Calculated properties

crystal; space group; method; density ρ [g/cm^3]; atomisation energy per atom [eV/atom]; total DOS at the Fermi energy [per eV per atom]
CoCrN2; P-4m2; r²SCAN; 5.59; 4.80; 0.19